## α-cristobalite SiO2(101) surface with 4.9 single silanol groups per nm², C atom (in C3H9OSi; bonded to 3 H and Si; one of 2 alike) of the adsorbed product of the step O-SiMe3* + H2O2 → O-SiMe2(OMe)* + H2O (earlier: SiMe3(NMe2) binds at O-H and loses NMe2 as HNMe2), adsorbate coverage of 0.61 per nm²
r²SCAN ΔSCF on r²SCAN+rVV10 geometries results
remark: not checked against measurements; the product may have lower forms
core-level C 1s binding-energy shift (relative to C bonded to 3 H and Si in gaseous SiMe3(NMe2)): 0.17 eV
initial-state part of the C 1s shift (relative to C bonded to 3 H and Si in gaseous SiMe3(NMe2)): 0.69 eV
final-state (screening) part of the C 1s shift (relative to C bonded to 3 H and Si in gaseous SiMe3(NMe2)): -0.52 eV